Calculations on MgCdPb4S2Se4 [Cm] with DFT-HSE06 yield a calculated electronic band gap of 1.71 eV.
Calculations on ordered Ga0.5Al0.5P0.75Sb0.25 [C2] (at the lattice parameters of Ga2Al2As3Sb) with DFT-r2SCAN yield a softest optical mode frequency at q = 0 (negative if unstable) of 101.4 cm⁻¹.